Calculated properties

## VTi₂HfO₈ (Pmmm)
DFT (PBE) results
max. atomic spin moment ms: 0.829 μB